DFT results

With r2SCAN on r2SCAN+rVV10 geometries, we obtain for a surface Si atom (bonded to O and 2 C, and to O of the adsorbate; 1.2 Å below the adsorbate-free surface's top heavy atom) beside reacted COS (turned into C2H3OS (with CH3 from the slab, on Si)) on α-cristobalite SiO₂(101) with OSiMe3 and OH coverages of 2.4 and 2.4 nm⁻² (coverage 0.61 per nm²) (remark: one of several forms of this termination; other products may be lower) a net Bader charge of the silicon atom in the ground state of 2.98 e and a Bader charge of Si with the core hole (hole charge included) of 2.52 e.